DFT results

Task: estimate the DFT-LDA result for In2Al2SeS3 in Cm (remark: doubtful: it includes the strain energy of another functional's geometry).
Answer: mixing energy relative to InAlS2 and InAlSe2 in the C2/m structure 8.946 meV/atom

Q: What does DFT (PBEsol) give for monoclinic InAlSeS in Cm (remark: doubtful: the cell and its end members may not have kept one structure)?
A: The mixing energy relative to InAlS2 and InAlSe2 in the C2/m structure is 5.249 meV/atom.

Q: What does HSE06 hybrid DFT give for monoclinic In2Al2Se3S in Cm (remark: doubtful: it includes the strain energy of another functional's geometry)?
A: The mixing energy relative to InAlS2 and InAlSe2 in the C2/m structure is 5.295 meV/atom.